{"formula": "S adsorbed on free-standing single-layer 2H-MoS2", "xc": "DFT-HSE06", "remark": "not checked against measurements", "binding energy of the free neutral atom to the sheet (positive if bound) [eV]": 1.67}
{"formula": "an adatom of Li on free-standing monolayer 2H-WSe2", "xc": "rev-vdW-DF2", "remark": "depends on the cell's size; a carrier spreads over the cell; not checked against measurements", "binding energy of the free neutral atom to the sheet (positive if bound) [eV]": 1.19}